First-principles data

compound	symmetry	system	functional	mean atomic volume [A^3/atom]
ordered In0.5Al1.5O3	R3, no. 146	(0001) biaxial strain, ε = +2%	PBEsol+D3(BJ)	9.7
Na2LiS3	Amm2, no. 38	4.5 GPa	PBE	18.7
InGa3SeS3	P3m1	+1.6% biaxial strain in the (0001) plane	optB88-vdW	25.2
Ge4SnS3Te2	I4mm, no. 107	-	SevenNet-0 (machine-learned potential)	25.4